First-principles data

- (100)-oriented RbCrI<sub>3</sub> surface (space group C2/m, monoclinic), 6.8 Å film: DFT (PBEsol) maximum local spin moment 3.707 μ_B
- VP<sub>2</sub>O<sub>7</sub> (space group C2/c, monoclinic): DFT (PBEsol) maximum local spin moment 0.732 μ_B
- (11-20)-oriented TlCrOsO<sub>6</sub> surface (space group P312, trigonal), 5.1 Å film: HISS maximum local spin moment 0.968 μ_B
- (111)-oriented Rb<sub>2</sub>MnI<sub>6</sub> surface (space group Fm-3m, cubic), 19.2 Å film: HISS maximum local spin moment 4.168 μ_B